Calculated properties

PBEsol predicts that trigonal In₂AlSb₃ (space group P3m1) has a cell volume per atom of 33 Å³ per atom. PET-MAD-S 1.6 (machine-learned potential) gives triclinic CaInGaTe₂S₂ (space group P1) a cell volume per atom of 30 Å³ per atom.